Calculated properties

According to DFT-HSE06, rhombohedral Sc<sub>4</sub>ZnMgO<sub>8</sub> (space group R3m, No. 160) (fixed MgZnGa<sub>4</sub>O<sub>8</sub> cell) has a calculated smallest direct gap of 5.715 eV. At the r²SCAN+rVV10 level, tetragonal Ga<sub>2</sub>NiFe<sub>5</sub> (space group I4/mmm, No. 139) shows a volume of 12 Å³ per atom. At the DFT-HSE06 level, rhombohedral SrRaSTe (space group R3m, No. 160) (ε_[0001] = +2%, uniaxial) shows a calculated smallest direct gap of 2.915 eV. According to DFT-r2SCAN, tetragonal HfCo<sub>2</sub>Si<sub>2</sub> (space group I4/mmm, No. 139) (+3% (100) biaxial strain, out-of-plane dimension fixed) has a mean distance to the nearest neighbour of 2.382 Å, a shortest distance from Si to its first shell of neighbours of 2.248 Å and a longest distance from Si to its first shell of neighbours of 2.407 Å. According to PET-MAD-S 1.6 (machine-learned potential), orthorhombic Ga<sub>6</sub>Sc<sub>2</sub>HfLa<sub>3</sub> (space group Cmmm, No. 65) has an energy of formation of -0.6 eV per atom. At the r²SCAN+D3(BJ) level, monoclinic ZnCdMg<sub>2</sub>Se<sub>2</sub>S<sub>2</sub> (space group C2, No. 5) shows an energy of formation of -1.2 eV per atom. At the CHGNet 0.3.0 (machine-learned potential) level, monoclinic SnPbZnMgS<sub>4</sub> (space group P2/m, No. 10) (ε_[010] = -1.2%, uniaxial) shows an energy relative to the unstrained cell of 0.401 meV/atom and a uniaxial stress, positive in tension of -0.462 GPa. According to DFT (LDA), Mg2AuGaS4 (space group I-42m) has a calculated band gap of 1.5 eV. At the MACE-MPA-0 (machine-learned potential) level, TiNb2Co6Ga3 (space group Immm) shows a bulk modulus of 202 GPa. According to SevenNet-0 (machine-learned potential), η-Ti<sub>3</sub>N<sub>2</sub> (space group R-3m, No. 166) has a bulk modulus of 165 GPa. According to DFT-HSE06, cubic Zn<sub>4</sub>Pd<sub>3</sub>NiAs<sub>4</sub> (space group P-43m, No. 215) has a volume of 17 Å³ per atom. According to DFT-HSE06, rhombohedral Pb<sub>2</sub>AlNaO<sub>6</sub> (space group R3, No. 146) has a lowest optical phonon at the zone centre (negative if imaginary) of 127.6 cm⁻¹. According to DFT-HSE06, orthorhombic GaNiRuSi (space group Pmmm, No. 47) has a volume of 12 Å³ per atom. According to DFT-r2SCAN, tetragonal Ni<sub>5</sub>Co (space group P4/mmm, No. 123) has a lowest optical phonon at the zone centre (negative if imaginary) of 113.9 cm⁻¹. At the r²SCAN+D3(BJ) level, Cs3RbSr2Ca2As4 (space group Fmm2) (remark: doubtful: it includes the strain energy of another functional's geometry) shows an energy of mixing from Rb2SrCaAs2 and Cs2SrCaAs2 in the P-4m2 structure of 1.845 meV/atom. According to DFT-r2SCAN, monoclinic VTaTi<sub>2</sub>C<sub>4</sub> (space group P2/m, No. 10) has a density of states within about 0.2 eV of the Fermi level of 0.363 states/eV per atom.